{"formula": "monoclinic WNbO4", "sg": "Pm, #6", "xc": "r²SCAN+D3(BJ)", "remark": "doubtful: the cell and its end members may not have kept one structure", "E_mix (ref. NbO2 and WO2, both R3m) [meV per atom]": -1.296}